{"compound": "orthorhombic MnCrCl4", "space_group": "P21212", "method": "r²SCAN+U", "magnetic moment [μB/atom]": 0.00}
{"compound": "rhombohedral LiYP2Se6", "space_group": "R3", "method": "r²SCAN+D4", "magnetic moment [μB/atom]": 0.00}
{"compound": "ThPt5Sn", "space_group": "R-3m", "method": "r²SCAN", "magnetic moment [μB/atom]": 0.00}
{"compound": "triclinic Bi6Mg3Te2Br8", "space_group": "P-1", "method": "r²SCAN+rVV10", "magnetic moment [μB/atom]": 0.00}
{"compound": "tetragonal NaCuS", "space_group": "P4/nmm", "method": "HSE06", "magnetic moment [μB/atom]": 0.00}
{"compound": "orthorhombic FeRuSi", "space_group": "Pnma", "method": "PBEsol", "magnetic moment [μB/atom]": 0.00}
{"compound": "monoclinic TlSbSe2", "space_group": "P21/c", "method": "r²SCAN+rVV10", "magnetic moment [μB/atom]": 0.00}
{"compound": "Sr3N2", "space_group": "Immm", "method": "r²SCAN", "magnetic moment [μB/atom]": 0.00}
{"compound": "monoclinic SrOsSiO5", "space_group": "C2/c", "method": "r²SCAN", "magnetic moment [μB/atom]": 0.00}
{"compound": "rhombohedral calcium titanium trioxide (CaTiO3)", "space_group": "R3c", "method": "r²SCAN+U", "magnetic moment [μB/atom]": 0.00}
{"compound": "monoclinic RbPd3As2", "space_group": "C2/m", "method": "r²SCAN+rVV10", "magnetic moment [μB/atom]": 0.00}
{"compound": "hexagonal Mn3Ir3Ge2B", "space_group": "P-62m", "method": "r²SCAN", "remark": "the magnetic order is undecided", "magnetic moment [μB/atom]": 0.00}
{"compound": "rhombohedral Mn3Cl8", "space_group": "R-3m", "method": "r²SCAN+rVV10", "magnetic moment [μB/atom]": 1.18}
{"compound": "hexagonal LuSCl", "space_group": "P63mc", "method": "r²SCAN+rVV10", "magnetic moment [μB/atom]": 0.00}
{"compound": "double perovskite K2AgSbCl6", "method": "r²SCAN+rVV10", "magnetic moment [μB/atom]": 0.00}
{"compound": "triclinic Fe2Ga2TiN5", "space_group": "P1", "method": "r²SCAN", "magnetic moment [μB/atom]": 0.00}
{"compound": "tetragonal Cs2LiAuI6", "space_group": "I4/mmm", "method": "r²SCAN", "magnetic moment [μB/atom]": 0.00}
{"compound": "Li2CoSiO4", "space_group": "I-42m", "method": "r²SCAN+U", "magnetic moment [μB/atom]": 0.00}
{"compound": "orthorhombic Ta3Nb4B5C3", "space_group": "Imm2", "method": "PBE", "magnetic moment [μB/atom]": 0.00}
{"compound": "hexagonal W2Ni3Si", "space_group": "P63/mmc", "method": "r²SCAN", "magnetic moment [μB/atom]": 0.26}
{"compound": "triclinic vanadium trichloride (VCl3)", "space_group": "P-1", "method": "r²SCAN+U+rVV10", "magnetic moment [μB/atom]": 0.00}
{"compound": "monoclinic ordered CsTe0.5S1.5", "space_group": "Cc", "method": "HSEsol", "magnetic moment [μB/atom]": 0.00}
{"compound": "rhombohedral calcium zirconium trioxide (CaZrO3)", "space_group": "R3c", "method": "HSE06", "magnetic moment [μB/atom]": 0.00}
{"compound": "CoCrO4", "space_group": "Cmcm", "method": "r²SCAN+U", "magnetic moment [μB/atom]": 0.00}